Calculated properties

Within DFT (r2SCAN), Ru₅MnHf₆ [Immm] is found to have a bulk modulus of 202 GPa.
Within r2SCAN+U, VTaO₅ [P4/n] is found to have a bulk modulus of 53 GPa.